DFT results

Calculations on cubic ZrC [Fm-3m] (under (111)[11-2] shear, all other stress components relaxed) with r2SCAN meta-GGA yield a stiffness of the softest long-wavelength acoustic wave (at 14% shear strain) of 107.6 GPa.
Calculations on cubic SiC [F-43m] (pulled along [100] under a steady isostatic pressure of 4 GPa, otherwise free to deform, stress and strain zeroed after pressurization) with r2SCAN meta-GGA yield a stiffness of the softest long-wavelength acoustic wave (at 30% tensile strain) of 18.0 GPa.
Calculations on cubic BeSe [F-43m] (under (111)[1-10] shear, all other stress components relaxed) with r2SCAN meta-GGA yield a stiffness of the softest long-wavelength acoustic wave (at 35% shear strain) of 5.1 GPa.
Calculations on hexagonal Co [P6<sub>3</sub>/mmc] (strained along the (10-10) plane normal, no lateral cell relaxation) with DFT (PBEsol) yield a stiffness of the softest long-wavelength acoustic wave (at 12% tensile strain) of 3.4 GPa.
Calculations on IrAl3 [P63/mmc] (Na3As-type structure, in shear on (11-20) along [1-100], other stresses relaxed) with r2SCAN meta-GGA yield a stiffness of the softest long-wavelength acoustic wave (at 18.7% shear strain) of 15.6 GPa.
With r2SCAN meta-GGA, we obtain for WC [P-6m2] (WC-type structure, under a constant hydrostatic pressure of 4 GPa, in tension along [0001], other stresses relaxed, stress and strain counted from the hydrostatic state) (remark: past the first instability in r2SCAN) a stiffness of the softest long-wavelength acoustic wave (at 15% tensile strain) of 132.6 GPa and a stiffness of the softest long-wavelength acoustic wave (at 22.5% tensile strain) of 52.7 GPa.
Calculations on Rh [Fm-3m] (in tension along [221], other stresses relaxed) with r2SCAN meta-GGA (remark: past the first instability in r2SCAN) yield a stiffness of the softest long-wavelength acoustic wave (at 8.8% tensile strain) of 13.4 GPa.
Calculations on Ru [Fm-3m] (under a constant hydrostatic tension of 2 GPa, in tension along [100], other stresses relaxed, stress and strain counted from the hydrostatic state) with r2SCAN meta-GGA (remark: past the first instability in r2SCAN) yield a stiffness of the softest long-wavelength acoustic wave (at 7.5% tensile strain) of 121.1 GPa, a stiffness of the softest long-wavelength acoustic wave (at 12.5% tensile strain) of 112.4 GPa and a stiffness of the softest long-wavelength acoustic wave (at 20% tensile strain) of 39.9 GPa.